First-principles data

r2SCAN+rVV10 predicts that AgSeS2O8 [C2/m] has a TCW of -33 K.
r2SCAN+U predicts that VSb4O12 [P1] has a TCW of 3.9 K.